formula; system; theory; remark; unrelaxed removal energy of neutral H (all atoms fixed) [eV]
rearranged form of amorphous HfO2 with F, then modified (added HF: 0.8 per nm²); recoil ejection of H from the surface, kick along the outward normal to the H atom, which has 1 H-O bond to the surface and lies 2.64 Å below the highest atom, 1.19 nm² cell at 0 K; PBEsol on r2SCAN geometries; "not checked against measurements; a learned potential made the glass"; 5.56